Calculated properties

crystal & symmetry & case & theory & remark & relaxed ΔW$_{sep}$ per Ag atom (bulk-to-surface E$_{seg}$, negative if embrittling) [eV] & relative change in relaxed cleavage energy compared with the pristine crystal [%] \\
\hline
copper & Fm$\bar{3}$m & cleavage along a (111) plane doped with Ag at Cu sites, 1 Ag per 3 primitive in-plane unit cells (planar density 6.03 × 10¹⁴ cm⁻²), electrically neutral cell, fracture plane between layers initially 2.06 Å apart & r²SCAN+rVV10 on r²SCAN geometries & the same calculation in r2SCAN missed its lab check & -0.54 & -14.0 \\